- 3-atom Ag cluster on H-passivated Si(111) with one H per surface Si atom, lowest in energy among the heaped or upright isomers: r2SCAN+rVV10 shortest intracluster Ag–Ag distance 2.63 Å, shortest distance to a surface H atom 1.96 Å, total Bader charge of the cluster 0.35 e, Hirshfeld net spin population N↑ − N↓ of the cluster 0.0 μ_B, adhesion energy relative to the free cluster frozen in its supported geometry (positive = bound) 1.48 eV
- a 4-atom Ag cluster on W(110), lowest heaped or upright form: r2SCAN+rVV10 shortest intracluster Ag–Ag distance 2.72 Å, shortest distance to a surface W atom 2.73 Å, total Bader charge of the cluster -0.59 e, Hirshfeld net spin population N↑ − N↓ of the cluster 0.0 μ_B, adhesion energy relative to the free cluster frozen in its supported geometry (positive = bound) 7.99 eV
- Ir(111)-supported Ag2 cluster, minimum-energy surface-parallel geometry: r2SCAN+rVV10 shortest intracluster Ag–Ag distance 2.82 Å, shortest distance to a surface Ir atom 2.73 Å, total Bader charge of the cluster 0.37 e, Hirshfeld net spin population N↑ − N↓ of the cluster 0.0 μ_B, adhesion energy relative to the free cluster frozen in its supported geometry (positive = bound) 4.45 eV
- Ag6 cluster adsorbed on the bare theta-TaN(0001) surface with Ta termination, lowest in energy among the heaped or upright isomers: GGA-PBEsol shortest intracluster Ag–Ag distance 2.69 Å, shortest distance to a surface Ta atom 2.77 Å, total Bader charge of the cluster -1.83 e, Hirshfeld net spin population N↑ − N↓ of the cluster 0.0 μ_B, adhesion energy relative to the free cluster frozen in its supported geometry (positive = bound) 11.39 eV
- a 3-atom Ag cluster on hydroxylated α-Al2O3(0001), with 15.3 bridging OH per nm², lowest heaped or upright form: r2SCAN+rVV10 shortest intracluster Ag–Ag distance 2.57 Å, shortest distance to a surface O atom 2.20 Å, total Bader charge of the cluster -0.03 e, Hirshfeld net spin population N↑ − N↓ of the cluster 0.8 μ_B, adhesion energy relative to the free cluster frozen in its supported geometry (positive = bound) 1.46 eV
- Ag_2 on F-terminated TiN(111), F filling every site of the next N layer, lowest in energy among the heaped or upright isomers: r2SCAN+rVV10 (remark: an idealized termination) shortest intracluster Ag–Ag distance 2.52 Å, shortest distance to a surface F atom 2.53 Å, total Bader charge of the cluster 0.05 e, Hirshfeld net spin population N↑ − N↓ of the cluster 0.0 μ_B, adhesion energy relative to the free cluster frozen in its supported geometry (positive = bound) 0.36 eV
- Ag_4 cluster on the clean InP(110) surface, lowest in energy among the heaped or upright isomers: r2SCAN+rVV10 (remark: an atom lies within the surface) shortest intracluster Ag–Ag distance 2.77 Å, shortest distance to a surface P atom 2.50 Å, total Bader charge of the cluster 0.21 e, Hirshfeld net spin population N↑ − N↓ of the cluster 0.0 μ_B, adhesion energy relative to the free cluster frozen in its supported geometry (positive = bound) 6.99 eV
- a 3-atom Ag cluster on Cu(100), lowest flat-lying form: r2SCAN+rVV10 shortest intracluster Ag–Ag distance 2.73 Å, shortest distance to a surface Cu atom 2.55 Å, total Bader charge of the cluster -0.23 e, Hirshfeld net spin population N↑ − N↓ of the cluster 0.0 μ_B, adhesion energy relative to the free cluster frozen in its supported geometry (positive = bound) 6.38 eV
- cluster of 5 Ag atoms on a 1L h-BN sheet, lowest in energy among the heaped or upright isomers: r2SCAN+rVV10 shortest intracluster Ag–Ag distance 2.59 Å, shortest distance to a surface N atom 2.37 Å, total Bader charge of the cluster 0.00 e, Hirshfeld net spin population N↑ − N↓ of the cluster 1.0 μ_B, adhesion energy relative to the free cluster frozen in its supported geometry (positive = bound) 1.09 eV
- Ag_2 cluster on the clean TiC(100) surface, lowest in energy among the heaped or upright isomers: r2SCAN+rVV10 shortest intracluster Ag–Ag distance 2.55 Å, shortest distance to a surface C atom 2.15 Å, total Bader charge of the cluster -0.15 e, Hirshfeld net spin population N↑ − N↓ of the cluster 0.0 μ_B, adhesion energy relative to the free cluster frozen in its supported geometry (positive = bound) 1.67 eV
- a 3-atom Ag cluster on Ru(0001), with a full layer of H in fcc hollows, lowest flat-lying form: r2SCAN+rVV10 shortest intracluster Ag–Ag distance 2.71 Å, shortest distance to a surface H atom 2.08 Å, total Bader charge of the cluster 0.45 e, Hirshfeld net spin population N↑ − N↓ of the cluster 0.0 μ_B, adhesion energy relative to the free cluster frozen in its supported geometry (positive = bound) 4.09 eV